DFT results

Q: What does optB88-vdW give for ScTaC2 [R-3m]?
A: The density of states within about 0.4 eV of the Fermi energy is 0.156 states/eV per atom.

Task: estimate the PBEsol result for the neutral C interstitial (C_i) in Y2Ni8GaAl [Cmmm] (calculated in a cell of 36 atoms).
Answer: density of states within about 0.4 eV of the Fermi energy 0.647 states/eV per atom

Task: estimate the PBE result for TaW3Si8 [Fmmm].
Answer: density of states within about 0.4 eV of the Fermi energy 0.231 states/eV per atom

Task: estimate the PW91 result for Ni2B [I4/mcm].
Answer: density of states within about 0.4 eV of the Fermi energy 0.639 states/eV per atom